Simulation summary

According to G0W0@HSE06 with spin-orbit coupling, Sb4Te3 (R-3m) (start: HSE06) has an energy margin of the topological classification (G0W0) of 0.80 eV, an E_inv (G0W0, negative for inverted bands) of -1.02 eV and a lasting inversion energy from one-shot GW of -0.80 eV.